AM05 run on hexagonal TiIrGe [P-6m2, #187] finished: volume = 14.7 Å³ per atom
r²SCAN run on orthorhombic Y2AlN3 [Immm, #71], (010) biaxial strain, ε = +0.8% finished: lattice constant a = 3.277 Å, lattice constant b = 4.786 Å, lattice constant c = 9.847 Å, density = 5.307 g/cm³, mean distance to the nearest neighbour = 2.249 Å, shortest distance from N to its first shell of neighbours = 2.190 Å
DD-RSH-CAM run on orthorhombic Rb3CuI2 [Immm, #71], under biaxial strain of +1.5% in the (001) plane, other dimensions fixed finished: calculated smallest direct gap = 3.822 eV
r²SCAN run on orthorhombic Mn4CN [Fdd2, #43] finished: density of states within about 0.4 eV of the Fermi level = 0.423 states/eV per atom, spin polarisation near the Fermi level = -18.50 %, highest zone-centre vibration of the computed cell = 649.9 cm⁻¹, largest spin moment on one atom = 2.633 μB, energy of mixing from Mn2N and Mn2C in the Pnnm structure = -8.419 meV/atom
r²SCAN run on tetragonal europium dicarbide (EuC2) [I4/mmm, #139], (001) biaxial strain, ε = +2% (remark: doubtful: the average over energy may be far from the value at the Fermi level itself, and can even change the other way) finished: density of states within about 0.2 eV of the Fermi level = 1.642 states/eV per atom, mean Fermi velocity = 0.713 10⁵ m/s, spin polarisation near the Fermi level = 94.03 %
PET-OMAD-S (machine-learned potential) run on ScAlO3 [R3c] finished: bulk modulus = 185 GPa; vs experiment: ScAlO3 (GdFeO3-type perovskite, Pnma): bulk modulus 218 GPa (isothermal, from high-pressure compression)
HSE06 run on rhombohedral PbBi2S4 [R-3m, #166] finished: calculated band gap = 1.34 eV
r²SCAN run on cubic Mg4LaY [F-43m, #216] finished: formation energy = -0.13 eV per atom